Relaxed structures from a DFT study of the etch step *NiBr + *Br → NiBr2(g) (the Ni is an adatom, and takes Br from the terrace) on NiAl(110) with 4.3 Br per nm² on its terrace

They can include metastable forms and reference structures, such as a clean host or a free molecule. Learned potentials proposed many of the starting structures, and made any amorphous part.

A slab (Al32Br5Ni33), relaxed in r2SCAN+rVV10 with the first 32 atoms held:
70
Lattice="11.4299 0 0 -5.7149 8.0822 0 0 0 22.5" pbc="T T F"
Al 1.429 0 6
Al 4.286 0 6
Al 7.144 0 6
Al 10.001 0 6
Ni 0 2.021 6
Ni 2.857 2.021 6
Ni 5.715 2.021 6
Ni 8.572 2.021 6
Al -1.429 4.041 6
Al 1.429 4.041 6
Al 4.286 4.041 6
Al 7.144 4.041 6
Ni -2.857 6.062 6
Ni 0 6.062 6
Ni 2.857 6.062 6
Ni 5.715 6.062 6
Ni 0 0 8.021
Ni 2.857 0 8.021
Ni 5.715 0 8.021
Ni 8.572 0 8.021
Al -1.429 2.021 8.021
Al 1.429 2.021 8.021
Al 4.286 2.021 8.021
Al 7.144 2.021 8.021
Ni -2.857 4.041 8.021
Ni 0 4.041 8.021
Ni 2.858 4.041 8.021
Ni 5.715 4.041 8.021
Al -4.286 6.062 8.021
Al -1.429 6.062 8.021
Al 1.429 6.062 8.021
Al 4.286 6.062 8.021
Al 1.419 0.045 9.996
Al 4.284 0.037 10.032
Al 7.145 0.02 10.044
Al 10 0.032 10.032
Al -1.437 4.081 10.008
Al 1.413 4.087 10.008
Al 4.32 4.073 9.992
Al 7.151 4.069 9.974
Ni -2.877 6.112 10.044
Ni -0.002 6.102 10.034
Ni 0.014 2.044 10.071
Ni 2.825 2.039 10.075
Ni 5.709 2.043 10.056
Ni 8.6 2.051 10.06
Ni 2.872 6.094 10.088
Ni 5.71 6.106 10.082
Ni 2.93 4.048 11.844
Ni 0.009 0.01 11.936
Ni 2.817 0.018 11.927
Ni 5.777 4.049 11.905
Ni -2.883 4.08 11.908
Ni 5.677 0.015 11.987
Ni 8.606 0.011 11.961
Al 7.161 2.006 12.011
Ni -0.052 4.106 11.955
Al -4.287 6.115 12.041
Al -1.414 2.135 12.127
Al 4.289 2.107 12.101
Al -1.424 6.075 12.064
Al 1.393 6.102 12.107
Al 1.403 2.224 12.187
Al 4.255 6.058 12.215
Ni 1.637 4.396 13.695
Br 1.397 0.473 14.005
Br 7.098 4.591 14.014
Br 8.881 1.138 14.149
Br 5.188 1.061 14.185
Br 3.434 5.427 14.703

A slab (Al32Br5Ni33), relaxed in r2SCAN+rVV10 with the first 32 atoms held:
70
Lattice="11.4299 0 0 -5.7149 8.0822 0 0 0 22.5" pbc="T T F"
Al 1.429 0 6
Al 4.286 0 6
Al 7.144 0 6
Al 10.001 0 6
Ni 0 2.021 6
Ni 2.857 2.021 6
Ni 5.715 2.021 6
Ni 8.572 2.021 6
Al -1.429 4.041 6
Al 1.429 4.041 6
Al 4.286 4.041 6
Al 7.144 4.041 6
Ni -2.857 6.062 6
Ni 0 6.062 6
Ni 2.857 6.062 6
Ni 5.715 6.062 6
Ni 0 0 8.021
Ni 2.857 0 8.021
Ni 5.715 0 8.021
Ni 8.572 0 8.021
Al -1.429 2.021 8.021
Al 1.429 2.021 8.021
Al 4.286 2.021 8.021
Al 7.144 2.021 8.021
Ni -2.857 4.041 8.021
Ni 0 4.041 8.021
Ni 2.858 4.041 8.021
Ni 5.715 4.041 8.021
Al -4.286 6.062 8.021
Al -1.429 6.062 8.021
Al 1.429 6.062 8.021
Al 4.286 6.062 8.021
Ni -0.01 1.997 10.041
Al -1.442 4.026 10.02
Al 1.424 4.034 9.98
Al 4.315 4.031 9.99
Al 7.145 4.001 9.996
Ni 2.836 6.078 10.022
Ni 5.744 6.057 10.034
Al -4.278 8.078 9.983
Al -1.422 8.06 10.033
Al 4.276 8.076 10.023
Ni 2.875 2.007 10.064
Ni 5.686 1.992 10.106
Ni 8.577 2.003 10.11
Ni -2.854 6.048 10.072
Ni -0.001 6.049 10.07
Al 1.418 8.062 10.06
Ni 2.894 4.088 11.838
Ni 2.845 0.021 11.898
Ni 0.014 4.033 11.915
Ni 5.727 4.062 11.93
Ni -5.69 8.072 11.894
Ni 5.672 0.011 12.012
Al 1.409 2.055 12.037
Ni 8.562 4.036 11.955
Al 4.279 6.013 12.012
Al 7.149 6.027 12.032
Ni 2.876 8.01 11.996
Al 7.114 1.94 12.067
Al -1.387 2.07 12.147
Al -1.406 5.981 12.131
Al 4.224 2.056 12.239
Al 1.43 5.984 12.177
Ni 1.668 3.665 13.698
Br 7.099 3.564 13.988
Br -4.196 7.518 13.996
Br 9.365 0.738 14.181
Br -0.333 7.085 14.218
Br 3.454 2.604 14.718

A slab (Al32Br5Ni33), relaxed in r2SCAN+rVV10 with the first 32 atoms held:
70
Lattice="11.4299 0 0 -5.7149 8.0822 0 0 0 22.5" pbc="T T F"
Al 1.429 0 6
Al 4.286 0 6
Al 7.144 0 6
Al 10.001 0 6
Ni 0 2.021 6
Ni 2.857 2.021 6
Ni 5.715 2.021 6
Ni 8.572 2.021 6
Al -1.429 4.041 6
Al 1.429 4.041 6
Al 4.286 4.041 6
Al 7.144 4.041 6
Ni -2.857 6.062 6
Ni 0 6.062 6
Ni 2.857 6.062 6
Ni 5.715 6.062 6
Ni 0 0 8.021
Ni 2.857 0 8.021
Ni 5.715 0 8.021
Ni 8.572 0 8.021
Al -1.429 2.021 8.021
Al 1.429 2.021 8.021
Al 4.286 2.021 8.021
Al 7.144 2.021 8.021
Ni -2.857 4.041 8.021
Ni 0 4.041 8.021
Ni 2.858 4.041 8.021
Ni 5.715 4.041 8.021
Al -4.286 6.062 8.021
Al -1.429 6.062 8.021
Al 1.429 6.062 8.021
Al 4.286 6.062 8.021
Ni -0.007 1.985 10.014
Al -1.461 3.996 10.014
Al 1.402 4.019 9.983
Al 4.35 4.006 9.979
Al 7.156 3.986 9.995
Ni 2.853 6.035 10.049
Al 4.276 8.046 10.033
Al -4.286 8.067 9.984
Al -1.426 8.052 10.035
Ni 2.875 1.989 10.053
Ni 5.72 1.962 10.125
Ni 8.541 1.963 10.076
Ni -2.851 6.041 10.081
Ni -0.03 6.033 10.069
Ni 5.749 6.042 10.053
Al 1.42 8.019 10.069
Ni 2.928 4.025 11.769
Ni 0.013 0.015 11.913
Ni 2.822 0.016 11.897
Ni -0.054 3.996 11.923
Ni 5.774 4.024 11.941
Al 1.396 2.066 12.048
Ni 8.551 4.008 11.967
Al 7.151 6.016 12.04
Ni 2.883 8.03 12.009
Ni -0.051 8.05 12.012
Al 7.149 1.881 12.125
Al -1.414 2.004 12.076
Al 1.423 5.916 12.136
Al 4.301 5.972 12.072
Al 4.24 2.03 12.214
Al -1.424 5.949 12.163
Ni 1.662 3.775 13.644
Br 7.093 3.485 14.04
Br -4.383 7.536 13.988
Br 3.156 6.875 14.181
Br -0.627 7.156 14.217
Br 3.395 2.622 14.667

A slab (Al32Br3Ni32), relaxed in r2SCAN+rVV10 with the first 32 atoms held:
67
Lattice="11.4299 0 0 -5.7149 8.0822 0 0 0 22.5" pbc="T T F"
Al 1.429 0 6
Al 4.286 0 6
Al 7.144 0 6
Al 10.001 0 6
Ni 0 2.021 6
Ni 2.857 2.021 6
Ni 5.715 2.021 6
Ni 8.572 2.021 6
Al -1.429 4.041 6
Al 1.429 4.041 6
Al 4.286 4.041 6
Al 7.144 4.041 6
Ni -2.857 6.062 6
Ni 0 6.062 6
Ni 2.857 6.062 6
Ni 5.715 6.062 6
Ni 0 0 8.021
Ni 2.857 0 8.021
Ni 5.715 0 8.021
Ni 8.572 0 8.021
Al -1.429 2.021 8.021
Al 1.429 2.021 8.021
Al 4.286 2.021 8.021
Al 7.144 2.021 8.021
Ni -2.857 4.041 8.021
Ni 0 4.041 8.021
Ni 2.858 4.041 8.021
Ni 5.715 4.041 8.021
Al -4.286 6.062 8.021
Al -1.429 6.062 8.021
Al 1.429 6.062 8.021
Al 4.286 6.062 8.021
Ni 0.011 1.992 10.029
Ni 2.853 1.98 10.005
Ni 8.555 2.006 10.037
Al -1.433 4.002 10.043
Al 1.432 4.019 10.011
Al 4.284 4.026 10.022
Al 7.143 4.018 10.016
Ni -0.005 6.04 10.049
Ni 2.852 6.043 9.999
Al 1.419 8.045 10.026
Al -1.423 8.053 10.002
Al 4.303 8.062 10.031
Ni 5.727 1.992 10.058
Ni -2.841 6.036 10.078
Ni 5.707 6.032 10.078
Al -4.294 8.056 10.054
Ni 2.915 0.026 11.935
Ni 0.042 4.003 11.933
Ni 2.837 4.022 11.932
Ni 5.706 4.01 11.934
Ni 2.862 8.033 11.906
Ni 11.399 0.022 12.007
Al 4.254 2.071 12.026
Ni 8.542 4.03 11.985
Ni -0.009 8.052 11.958
Al 7.159 1.88 12.105
Al -1.418 2.011 12.08
Al 1.438 2.026 12.106
Al -1.401 5.924 12.115
Al 1.462 6.023 12.129
Al 4.243 6.004 12.12
Al -4.291 6.08 12.059
Br 7.145 3.447 14.032
Br -1.493 7.606 14.01
Br 5.974 6.933 14.177

A slab (Al32Br5Ni33), relaxed in r2SCAN+rVV10 with the first 32 atoms held:
70
Lattice="11.4299 0 0 -5.7149 8.0822 0 0 0 22.5" pbc="T T F"
Al 1.429 0 6
Al 4.286 0 6
Al 7.144 0 6
Al 10.001 0 6
Ni 0 2.021 6
Ni 2.857 2.021 6
Ni 5.715 2.021 6
Ni 8.572 2.021 6
Al -1.429 4.041 6
Al 1.429 4.041 6
Al 4.286 4.041 6
Al 7.144 4.041 6
Ni -2.857 6.062 6
Ni 0 6.062 6
Ni 2.857 6.062 6
Ni 5.715 6.062 6
Ni 0 0 8.021
Ni 2.857 0 8.021
Ni 5.715 0 8.021
Ni 8.572 0 8.021
Al -1.429 2.021 8.021
Al 1.429 2.021 8.021
Al 4.286 2.021 8.021
Al 7.144 2.021 8.021
Ni -2.857 4.041 8.021
Ni 0 4.041 8.021
Ni 2.858 4.041 8.021
Ni 5.715 4.041 8.021
Al -4.286 6.062 8.021
Al -1.429 6.062 8.021
Al 1.429 6.062 8.021
Al 4.286 6.062 8.021
Al 1.43 0 10.026
Al 4.28 0.011 9.977
Ni -0.008 1.996 10.001
Al -1.447 4.017 10.003
Al 7.171 4.011 9.997
Ni -2.854 6.065 10.049
Ni -0.032 6.069 10.009
Ni 2.843 6.059 10.018
Ni 2.853 2.036 10.052
Ni 5.716 2.017 10.06
Ni 8.588 1.982 10.08
Al 1.436 4.044 10.053
Al 4.269 4.054 10.051
Ni 5.758 6.037 10.075
Al 1.442 8.059 10.057
Al 4.29 8.056 10.081
Ni 2.911 0.016 11.909
Ni -0.068 4.009 11.906
Ni 5.783 4.033 11.913
Ni -0.073 8.053 11.925
Ni 0.065 0.042 12.007
Al 7.155 1.915 12.042
Al 1.393 2.062 12.035
Al 4.27 2.109 12.03
Ni 8.585 4.01 11.973
Al 1.321 6.036 12.04
Al 4.334 6.035 12.013
Al -1.387 2.004 12.093
Al -1.436 5.972 12.071
Al -4.23 6.07 12.1
Ni 2.854 8.029 12.139
Ni 2.828 4.063 12.152
Ni 2.838 6.046 13.784
Br 4.33 0.511 13.978
Br 7.003 3.443 13.998
Br 6.348 7.105 14.192
Br 8.477 0.094 14.582
Br 2.832 3.924 14.603

A slab (Al32Br5Ni33), relaxed in r2SCAN+rVV10 with the first 32 atoms held:
70
Lattice="11.4299 0 0 -5.7149 8.0822 0 0 0 22.5" pbc="T T F"
Al 1.429 0 6
Al 4.286 0 6
Al 7.144 0 6
Al 10.001 0 6
Ni 0 2.021 6
Ni 2.857 2.021 6
Ni 5.715 2.021 6
Ni 8.572 2.021 6
Al -1.429 4.041 6
Al 1.429 4.041 6
Al 4.286 4.041 6
Al 7.144 4.041 6
Ni -2.857 6.062 6
Ni 0 6.062 6
Ni 2.857 6.062 6
Ni 5.715 6.062 6
Ni 0 0 8.021
Ni 2.857 0 8.021
Ni 5.715 0 8.021
Ni 8.572 0 8.021
Al -1.429 2.021 8.021
Al 1.429 2.021 8.021
Al 4.286 2.021 8.021
Al 7.144 2.021 8.021
Ni -2.857 4.041 8.021
Ni 0 4.041 8.021
Ni 2.858 4.041 8.021
Ni 5.715 4.041 8.021
Al -4.286 6.062 8.021
Al -1.429 6.062 8.021
Al 1.429 6.062 8.021
Al 4.286 6.062 8.021
Ni -0.034 1.995 10.033
Ni 2.874 1.995 10.015
Ni 5.731 1.991 10.02
Ni 8.567 1.992 10.039
Al -1.451 4.033 9.985
Al 7.163 4.027 10
Ni 5.706 6.046 10.024
Ni -2.871 6.07 10.049
Al 1.431 8.043 10.029
Al 4.276 8.038 9.984
Al -4.276 8.064 10.049
Al 1.449 4.01 10.059
Al 4.273 4.001 10.06
Ni 0.012 6.027 10.062
Ni 2.872 6.024 10.11
Al -1.427 8.069 10.07
Ni -0.079 4.034 11.898
Ni 5.797 4.011 11.905
Ni 2.884 8.073 11.931
Ni 5.661 8.059 11.918
Al 1.368 1.998 11.979
Al 9.968 1.981 12.023
Ni -2.863 4.07 11.96
Al -1.433 6.099 12.023
Ni 0.067 8.079 11.99
Al 4.378 1.996 12.062
Al 7.15 2.021 12.084
Al 4.331 5.923 12.093
Al 1.429 5.971 12.093
Al 7.132 6.016 12.083
Ni -2.896 8.073 12.107
Ni 2.867 3.967 12.163
Ni 2.799 1.915 13.778
Br -1.307 3.454 14.02
Br 4.258 7.573 13.992
Br 0.334 6.905 14.152
Br -3.137 7.856 14.548
Br 2.834 4.016 14.622

A slab (Al32Br5Ni33), relaxed in r2SCAN+rVV10 with the first 32 atoms held:
70
Lattice="11.4299 0 0 -5.7149 8.0822 0 0 0 22.5" pbc="T T F"
Al 1.429 0 6
Al 4.286 0 6
Al 7.144 0 6
Al 10.001 0 6
Ni 0 2.021 6
Ni 2.857 2.021 6
Ni 5.715 2.021 6
Ni 8.572 2.021 6
Al -1.429 4.041 6
Al 1.429 4.041 6
Al 4.286 4.041 6
Al 7.144 4.041 6
Ni -2.857 6.062 6
Ni 0 6.062 6
Ni 2.857 6.062 6
Ni 5.715 6.062 6
Ni 0 0 8.021
Ni 2.857 0 8.021
Ni 5.715 0 8.021
Ni 8.572 0 8.021
Al -1.429 2.021 8.021
Al 1.429 2.021 8.021
Al 4.286 2.021 8.021
Al 7.144 2.021 8.021
Ni -2.857 4.041 8.021
Ni 0 4.041 8.021
Ni 2.858 4.041 8.021
Ni 5.715 4.041 8.021
Al -4.286 6.062 8.021
Al -1.429 6.062 8.021
Al 1.429 6.062 8.021
Al 4.286 6.062 8.021
Ni -0.037 2.046 10.001
Ni 2.862 2.032 10.032
Ni 5.74 2.029 10.041
Ni 8.583 2.033 10.009
Al -1.44 4.066 9.983
Al 7.152 4.068 10.028
Ni 5.718 6.07 10.045
Al 1.444 8.076 9.998
Al 4.256 8.072 9.992
Al 1.447 0.022 10.05
Al 4.281 0.03 10.061
Al 1.437 4.026 10.053
Al 4.287 4.041 10.081
Ni 2.851 6.033 10.066
Ni -2.854 6.09 10.076
Ni -0.002 6.07 10.059
Ni 5.798 0.029 11.946
Ni -2.808 4.027 11.936
Ni -0.074 4.031 11.926
Ni 5.635 8.076 11.868
Al 1.315 2.001 12.026
Al 7.198 2.062 12.032
Ni 5.786 4.028 11.999
Al 1.435 5.984 12.047
Al -1.433 6.164 12.039
Ni 2.868 8.058 11.969
Ni 2.849 0.043 12.149
Al 9.979 1.944 12.064
Al 4.368 2.029 12.051
Ni 2.827 4.003 12.131
Al -4.292 6.128 12.071
Al 4.301 6.057 12.075
Ni 2.821 2.033 13.777
Br -1.416 4.568 13.983
Br 1.298 7.558 14.019
Br 6.019 5.248 14.147
Br 2.645 4.14 14.586
Br -2.809 8.011 14.605
